Relaxed structures from a DFT study of Mg on Si's site at the perfect screw dislocation in Si (Fd-3m)

They can include metastable forms and reference structures, such as a clean host or a free molecule. Learned potentials proposed many of the starting structures, and made any amorphous part.

The defect in the dipole's cell (MgSi575, charge +1), relaxed in r2SCAN:
576
Lattice="20.3435 -18.8596 1.9249 19.8426 18.8596 -1.9245 0 0 15.3992" pbc="T T T"
Si 28.897 9.826 -0.949
Si 13.285 8.958 -0.688
Si 26.665 9.079 -0.717
Si 13.281 6.603 -0.62
Si 15.504 9.766 -0.55
Si 24.413 13.011 -0.572
Si 17.771 5.873 -0.453
Si 24.453 5.928 -0.507
Si 19.978 9.038 -0.487
Si 22.199 9.843 -0.526
Si 15.502 12.125 -0.526
Si 22.19 12.204 -0.483
Si 24.487 3.571 -0.359
Si 19.989 6.68 -0.437
Si 17.719 12.932 -0.45
Si 22.266 2.764 -0.277
Si 17.804 3.518 -0.308
Si 17.695 15.29 -0.329
Si 19.906 16.103 -0.303
Si 19.841 18.457 -0.064
Si 15.74 0.363 -0.021
Si 39.042 0.384 -0.008
Si 13.573 -0.451 0.052
Si 26.648 -0.414 0.053
Si 5.591 0.441 0.074
Si 34.271 3.48 0.275
Si 24.638 -3.526 0.408
Si 13.506 -2.809 0.362
Si 28.777 0.427 0.386
Si 5.482 2.784 0.352
Si 31.894 2.666 0.451
Si 11.319 -3.697 0.645
Si 26.858 -2.734 0.558
Si 7.716 3.505 0.607
Si 11.308 -6.015 0.719
Si 7.709 5.879 0.703
Si 29.141 -6.681 0.843
Si 29.141 -9.045 0.922
Si 30.005 6.73 0.884
Si 9.054 -6.676 1.047
Si 9.926 9.008 0.973
Si 30.011 9.074 0.952
Si 9.925 6.645 1.053
Si 31.356 -5.913 1.184
Si 27.768 6.012 1.208
Si 12.162 9.752 1.193
Si 31.341 -3.538 1.274
Si 25.549 9.853 1.253
Si 25.545 12.218 1.306
Si 6.762 -2.66 1.375
Si 12.21 2.676 1.352
Si 27.711 3.688 1.363
Si 14.415 5.84 1.35
Si 16.638 6.638 1.447
Si 23.331 6.706 1.427
Si 16.631 8.994 1.388
Si 23.323 9.066 1.384
Si 18.849 9.803 1.435
Si 14.374 12.917 1.378
Si 4.544 -3.485 1.496
Si 33.562 -2.784 1.496
Si 14.432 3.482 1.5
Si 21.112 5.903 1.497
Si 18.839 12.16 1.469
Si 21.056 12.966 1.462
Si 10.287 -0.547 1.603
Si 25.542 2.779 1.596
Si 21.145 3.545 1.636
Si 21.028 15.321 1.594
Si 18.93 2.734 1.65
Si 33.431 -0.424 1.757
Si 23.332 -0.394 1.943
Si 2.188 0.414 1.894
Si 12.407 0.353 1.887
Si 18.996 0.383 1.918
Si 25.497 0.416 1.884
Si 35.66 0.372 1.867
Si 16.788 -0.43 1.962
Si 6.676 -0.337 2.021
Si 19.132 -16.122 2.16
Si 21.349 -15.311 2.19
Si 21.277 -3.549 2.218
Si 16.836 -2.784 2.191
Si 35.517 2.721 2.156
Si 21.337 -12.956 2.325
Si 19.083 -6.708 2.34
Si 14.622 -3.584 2.293
Si 23.487 -2.738 2.27
Si 4.353 3.571 2.277
Si 14.616 -13.025 2.441
Si 16.854 -12.234 2.359
Si 23.557 -12.155 2.404
Si 16.86 -9.869 2.417
Si 23.56 -9.798 2.44
Si 19.085 -9.068 2.379
Si 14.634 -5.939 2.421
Si 21.302 -5.905 2.354
Si 25.787 -6.64 2.52
Si 10.154 -2.77 2.513
Si 12.414 -9.08 2.621
Si 25.781 -8.994 2.581
Si 12.417 -6.733 2.633
Si 28.035 -3.512 2.599
Si 31.064 3.503 2.593
Si 28.024 -5.878 2.71
Si 8.818 2.867 2.653
Si 31.123 5.87 2.722
Si 28.783 0.537 2.884
Si 8.71 0.562 2.929
Si 28.884 9.86 2.924
Si 7.934 -5.859 3.04
Si 11.062 5.844 3.045
Si 32.507 -6.756 3.105
Si 7.944 -3.491 3.154
Si 30.244 -2.784 3.227
Si 28.861 2.85 3.192
Si 11.067 3.479 3.186
Si 13.288 6.627 3.236
Si 26.661 6.724 3.188
Si 13.281 8.989 3.166
Si 26.661 9.084 3.164
Si 15.507 9.773 3.293
Si 22.195 9.837 3.323
Si 15.499 12.129 3.31
Si 24.408 13 3.269
Si 34.699 -3.579 3.416
Si 17.765 5.866 3.396
Si 24.441 5.933 3.356
Si 19.984 6.674 3.412
Si 19.974 9.032 3.361
Si 22.187 12.196 3.364
Si 17.715 12.94 3.396
Si 36.912 -2.777 3.526
Si 3.394 -2.719 3.475
Si 15.575 2.697 3.482
Si 17.793 3.509 3.54
Si 24.445 3.577 3.511
Si 17.69 15.299 3.515
Si 19.902 16.107 3.546
Si 22.242 2.763 3.595
Si 36.855 -0.419 3.743
Si 3.24 -0.378 3.808
Si 26.753 -0.364 3.761
Si 15.612 0.355 3.838
Si 32.482 0.356 3.83
Si 39.065 0.386 3.807
Si 19.828 18.459 3.802
Si 13.385 -0.457 3.934
Si 20.103 -0.407 3.874
Si 5.405 0.436 3.89
Si 22.292 0.41 3.856
Si 22.483 -16.095 4.086
Si 17.941 -15.346 4.08
Si 17.951 -3.573 4.131
Si 20.162 -2.761 4.115
Si 13.492 -2.8 4.212
Si 30.381 -0.57 4.165
Si 5.474 2.794 4.198
Si 34.493 3.489 4.205
Si 17.985 -12.992 4.26
Si 24.683 -12.936 4.33
Si 20.211 -12.19 4.257
Si 20.211 -9.831 4.305
Si 15.752 -6.728 4.333
Si 22.433 -6.669 4.303
Si 17.97 -5.929 4.26
Si 24.632 -3.503 4.256
Si 13.518 -12.243 4.427
Si 15.75 -9.087 4.361
Si 22.435 -9.028 4.35
Si 24.655 -5.865 4.402
Si 26.85 -2.689 4.382
Si 32.28 2.677 4.366
Si 26.907 -12.157 4.506
Si 13.529 -9.887 4.5
Si 26.908 -9.803 4.521
Si 11.258 -3.519 4.46
Si 7.659 3.682 4.49
Si 11.265 -5.893 4.558
Si 7.669 5.999 4.568
Si 29.147 -6.697 4.697
Si 30.011 6.667 4.718
Si 29.138 -9.055 4.769
Si 9.931 9.015 4.823
Si 30.013 9.03 4.78
Si 9.045 -6.643 4.917
Si 9.922 6.659 4.898
Si 31.399 -6.034 5.018
Si 31.411 -3.715 5.089
Si 27.799 5.892 5.069
Si 12.16 9.764 5.069
Si 25.531 9.877 5.107
Si 6.77 -2.694 5.197
Si 12.222 2.648 5.232
Si 27.789 3.517 5.213
Si 14.416 5.828 5.199
Si 16.63 8.998 5.238
Si 23.314 9.069 5.239
Si 25.529 12.232 5.163
Si 14.388 12.889 5.234
Si 4.549 -3.501 5.335
Si 16.639 6.637 5.299
Si 23.32 6.71 5.284
Si 18.851 9.804 5.285
Si 18.841 12.164 5.315
Si 21.061 12.971 5.311
Si 33.595 -2.819 5.355
Si 25.569 2.78 5.436
Si 14.445 3.466 5.357
Si 21.104 5.906 5.35
Si 21.034 15.33 5.44
Si 8.69 0.531 5.45
Si 18.916 2.735 5.504
Si 21.125 3.55 5.497
Si 33.663 -0.458 5.651
Si 6.568 -0.37 5.727
Si 18.973 0.382 5.747
Si 25.683 0.433 5.701
Si 35.826 0.359 5.737
Si 16.783 -0.436 5.767
Si 23.462 -0.382 5.785
Si 2.192 0.413 5.787
Si 12.305 0.324 5.881
Si 19.113 -16.122 5.971
Si 21.341 -15.318 6.017
Si 16.826 -2.787 6.033
Si 14.615 -3.593 6.137
Si 21.289 -3.537 6.072
Si 23.504 -2.726 6.128
Si 35.669 2.701 6.054
Si 4.351 3.571 6.121
Si 21.343 -12.963 6.169
Si 16.871 -12.216 6.214
Si 19.094 -9.056 6.232
Si 19.09 -6.698 6.194
Si 21.31 -5.894 6.206
Si 14.648 -13.014 6.31
Si 23.564 -12.162 6.251
Si 16.872 -9.857 6.271
Si 23.56 -9.806 6.288
Si 14.63 -5.949 6.262
Si 12.403 -9.086 6.446
Si 25.788 -9.026 6.423
Si 12.406 -6.728 6.434
Si 25.784 -6.664 6.362
Si 28.01 -3.516 6.417
Si 8.821 2.752 6.36
Si 31.12 3.481 6.402
Si 10.163 -2.878 6.507
Si 28.01 -5.882 6.551
Si 31.137 5.851 6.57
Si 30.368 -0.594 6.674
Si 10.268 -0.573 6.782
Si 28.892 9.82 6.761
Si 7.914 -5.849 6.906
Si 30.259 -2.902 6.934
Si 11.044 5.839 6.888
Si 32.505 -6.742 7.001
Si 7.912 -3.485 7.038
Si 11.031 3.473 7.008
Si 26.66 6.73 6.995
Si 13.286 8.957 7.011
Si 26.658 9.079 6.987
Si 28.932 2.762 7.13
Si 13.282 6.602 7.08
Si 15.506 9.765 7.149
Si 24.41 13.011 7.132
Si 24.448 5.927 7.198
Si 19.977 9.039 7.216
Si 22.198 9.843 7.179
Si 15.504 12.123 7.173
Si 22.187 12.204 7.219
Si 34.722 -3.624 7.263
Si 3.409 -2.72 7.319
Si 15.596 2.705 7.347
Si 17.773 5.875 7.252
Si 19.992 6.681 7.27
Si 17.72 12.93 7.251
Si 36.923 -2.792 7.389
Si 22.253 2.765 7.438
Si 17.809 3.52 7.405
Si 24.463 3.572 7.356
Si 17.697 15.286 7.374
Si 19.907 16.102 7.399
Si 32.411 0.309 7.53
Si 36.883 -0.441 7.646
Si 19.844 18.455 7.641
Si 3.364 -0.375 7.669
Si 20.088 -0.405 7.701
Si 26.676 -0.378 7.736
Si 15.74 0.363 7.682
Si 22.294 0.41 7.661
Si 39.069 0.381 7.682
Si 13.574 -0.451 7.753
Si 5.589 0.442 7.772
Si 22.481 -16.092 7.927
Si 18.034 -15.341 7.951
Si 17.945 -3.566 7.978
Si 20.156 -2.757 7.96
Si 28.796 0.53 8.008
Si 5.474 2.786 8.047
Si 34.537 3.47 8.041
Si 18.008 -12.986 8.109
Si 20.226 -12.183 8.103
Si 17.965 -5.923 8.109
Si 24.648 -3.512 8.105
Si 13.505 -2.81 8.063
Si 32.322 2.642 8.148
Si 24.685 -12.934 8.187
Si 20.22 -9.827 8.153
Si 15.75 -9.082 8.213
Si 22.442 -9.025 8.198
Si 15.745 -6.724 8.184
Si 22.438 -6.668 8.151
Si 24.66 -5.871 8.248
Si 13.524 -12.229 8.281
Si 13.522 -9.863 8.347
Si 11.318 -3.697 8.345
Si 26.869 -2.706 8.251
Si 7.71 3.505 8.304
Si 26.901 -12.137 8.403
Si 26.906 -9.788 8.397
Si 11.306 -6.016 8.421
Si 7.707 5.878 8.402
Si 29.144 -6.686 8.541
Si 29.143 -9.048 8.62
Si 30.033 6.665 8.578
Si 30.028 9.03 8.634
Si 9.925 9.006 8.672
Si 9.054 -6.679 8.752
Si 9.924 6.643 8.752
Si 31.36 -5.922 8.881
Si 27.781 6.01 8.905
Si 12.161 9.748 8.893
Si 31.358 -3.551 8.971
Si 27.79 3.692 9.011
Si 25.552 9.85 8.959
Si 25.546 12.217 9.008
Si 6.757 -2.655 9.077
Si 12.208 2.677 9.053
Si 14.414 5.841 9.052
Si 16.637 6.641 9.149
Si 23.343 6.703 9.138
Si 16.628 8.998 9.093
Si 23.326 9.064 9.09
Si 18.848 9.804 9.138
Si 14.379 12.901 9.088
Si 4.54 -3.483 9.198
Si 33.602 -2.861 9.182
Si 14.43 3.483 9.202
Si 21.122 5.903 9.205
Si 18.837 12.161 9.173
Si 21.054 12.967 9.166
Si 10.285 -0.545 9.303
Si 25.607 2.792 9.279
Si 21.024 15.322 9.299
Si 33.519 -0.537 9.427
Si 18.946 2.736 9.366
Si 21.167 3.546 9.362
Si 23.35 -0.384 9.639
Si 35.719 0.346 9.569
Si 2.19 0.413 9.596
Si 12.405 0.354 9.587
Si 19 0.384 9.622
Si 25.517 0.43 9.574
Si 16.791 -0.429 9.664
Si 6.67 -0.332 9.722
Si 19.185 -16.125 9.831
Si 21.384 -15.308 9.872
Si 21.284 -3.542 9.916
Si 16.836 -2.783 9.892
Si 35.732 2.701 9.875
Si 21.346 -12.953 10.021
Si 19.09 -6.701 10.039
Si 14.623 -3.585 9.992
Si 23.495 -2.729 9.967
Si 4.351 3.57 9.978
Si 14.663 -13.026 10.149
Si 16.883 -12.221 10.06
Si 23.563 -12.152 10.102
Si 16.875 -9.861 10.118
Si 23.565 -9.794 10.138
Si 19.097 -9.059 10.079
Si 14.633 -5.941 10.121
Si 21.309 -5.897 10.053
Si 25.791 -6.637 10.217
Si 10.153 -2.767 10.211
Si 31.238 3.45 10.206
Si 12.417 -9.085 10.322
Si 25.784 -8.992 10.279
Si 12.418 -6.736 10.331
Si 28.044 -3.511 10.287
Si 28.027 -5.877 10.405
Si 8.81 2.867 10.352
Si 31.179 5.83 10.424
Si 28.821 0.558 10.528
Si 8.706 0.563 10.629
Si 28.896 9.853 10.6
Si 7.931 -5.853 10.736
Si 11.059 5.844 10.745
Si 32.509 -6.763 10.805
Si 28.996 2.861 10.829
Si 7.942 -3.486 10.852
Si 30.253 -2.793 10.915
Si 11.06 3.479 10.885
Si 13.285 6.628 10.936
Si 26.697 6.715 10.898
Si 13.278 8.989 10.868
Si 26.677 9.077 10.864
Si 15.504 9.774 11.001
Si 22.196 9.837 11.024
Si 15.496 12.131 11.026
Si 24.408 13 10.969
Si 34.707 -3.602 11.133
Si 17.765 5.867 11.097
Si 24.474 5.93 11.064
Si 19.985 6.675 11.112
Si 19.974 9.033 11.062
Si 22.187 12.196 11.065
Si 17.713 12.938 11.104
Si 36.917 -2.79 11.237
Si 3.39 -2.718 11.179
Si 15.574 2.698 11.183
Si 17.792 3.511 11.242
Si 24.549 3.576 11.23
Si 17.686 15.295 11.229
Si 22.313 2.769 11.312
Si 19.898 16.106 11.255
Si 26.79 -0.348 11.439
Si 32.55 0.233 11.435
Si 3.235 -0.377 11.514
Si 36.864 -0.435 11.465
Si 15.612 0.356 11.538
Si 39.07 0.38 11.519
Si 19.821 18.458 11.517
Si 13.385 -0.455 11.633
Si 20.119 -0.4 11.574
Si 5.401 0.437 11.594
Si 22.313 0.415 11.557
Si 22.483 -16.096 11.79
Si 18.081 -15.345 11.782
Si 17.959 -3.566 11.83
Si 20.171 -2.754 11.813
Si 30.401 -0.573 11.815
Si 34.62 3.479 11.826
Si 24.644 -3.493 11.95
Si 13.492 -2.799 11.91
Si 32.525 2.502 11.869
Si 5.466 2.795 11.905
Si 18.009 -12.989 11.963
Si 24.682 -12.936 12.031
Si 20.227 -12.181 11.958
Si 20.223 -9.823 12.004
Si 22.444 -9.021 12.049
Si 15.759 -6.722 12.032
Si 22.441 -6.661 12.001
Si 17.977 -5.923 11.959
Si 13.551 -12.237 12.123
Si 15.761 -9.08 12.06
Si 24.663 -5.857 12.099
Si 26.865 -2.679 12.069
Si 26.906 -12.158 12.206
Si 13.543 -9.882 12.198
Si 26.908 -9.804 12.22
Si 11.259 -3.517 12.157
Si 7.653 3.681 12.193
Si 11.267 -5.89 12.253
Si 7.667 5.999 12.269
Si 29.145 -6.699 12.395
Si 30.071 6.695 12.433
Si 29.137 -9.056 12.468
Si 9.928 9.017 12.524
Si 30.026 9.05 12.457
Si 9.049 -6.647 12.601
Si 9.92 6.66 12.598
Si 31.398 -6.04 12.716
Si 31.409 -3.723 12.785
Si 27.865 5.904 12.784
Si 12.158 9.767 12.77
Si 25.538 9.874 12.802
Si 6.77 -2.692 12.896
Si 12.217 2.647 12.929
Si 14.413 5.828 12.898
Si 16.629 8.996 12.94
Si 23.32 9.067 12.935
Si 25.533 12.229 12.859
Si 14.378 12.905 12.948
Si 4.549 -3.501 13.036
Si 28 3.525 12.961
Si 21.11 5.906 13.047
Si 16.636 6.636 12.998
Si 23.328 6.708 12.978
Si 18.85 9.803 12.985
Si 18.842 12.162 13.018
Si 21.062 12.97 13.011
Si 33.589 -2.824 13.067
Si 8.689 0.531 13.15
Si 14.438 3.466 13.054
Si 21.036 15.329 13.142
Si 18.926 2.736 13.197
Si 25.71 2.775 13.176
Si 21.142 3.551 13.187
Si 33.636 -0.461 13.362
Si 6.568 -0.369 13.428
Si 18.979 0.384 13.443
Si 25.727 0.424 13.399
Si 35.798 0.363 13.441
Si 16.787 -0.432 13.464
Si 23.486 -0.371 13.483
Si 2.186 0.412 13.497
Mg 30.902 3.564 13.484
Si 12.303 0.324 13.58
Si 19.142 -16.129 13.71
Si 21.359 -15.322 13.74
Si 16.831 -2.782 13.73
Si 14.619 -3.586 13.835
Si 21.299 -3.529 13.77
Si 23.518 -2.72 13.825
Si 35.611 2.705 13.774
Si 4.348 3.57 13.835
Si 21.344 -12.965 13.874
Si 16.876 -12.214 13.914
Si 19.101 -9.052 13.929
Si 19.097 -6.693 13.892
Si 21.317 -5.888 13.904
Si 14.656 -13.022 14.01
Si 23.565 -12.164 13.954
Si 16.88 -9.853 13.97
Si 23.56 -9.807 13.989
Si 14.636 -5.939 13.959
Si 12.415 -9.068 14.139
Si 25.787 -9.028 14.123
Si 12.412 -6.715 14.129
Si 25.781 -6.667 14.061
Si 28 -3.523 14.113
Si 8.821 2.753 14.06
Si 28.005 -5.887 14.249
Si 10.164 -2.879 14.204
Si 30.329 -0.619 14.344
Si 31.157 5.955 14.346
Si 10.267 -0.575 14.481
Si 7.918 -5.854 14.596
Si 30.246 -2.919 14.625
Si 11.043 5.84 14.587
Si 32.5 -6.738 14.704
Si 7.915 -3.49 14.732
Si 11.031 3.473 14.707
Si 26.667 6.727 14.689
Si 34.701 -3.599 14.989
Si 3.411 -2.72 15.019
Si 15.591 2.704 15.039
Si 36.908 -2.783 15.096
Si 29.003 2.667 15.102
Si 32.316 0.356 15.202
Si 3.366 -0.376 15.37
Si 20.093 -0.401 15.397
Si 36.849 -0.43 15.353
Si 22.301 0.41 15.355
Si 22.477 -16.094 15.652
Si 17.998 -15.348 15.674
Si 17.951 -3.557 15.676
Si 20.163 -2.753 15.658
Si 17.996 -12.993 15.814
Si 20.217 -12.189 15.806
Si 17.974 -5.913 15.807
Si 24.684 -12.934 15.891
Si 20.215 -9.832 15.854
Si 15.765 -9.057 15.907
Si 22.436 -9.032 15.899
Si 15.756 -6.705 15.882
Si 22.432 -6.675 15.852
Si 24.654 -5.882 15.948
Si 13.522 -12.174 15.972
Si 13.543 -9.825 16.04
Si 26.9 -12.137 16.105
Si 26.905 -9.787 16.098
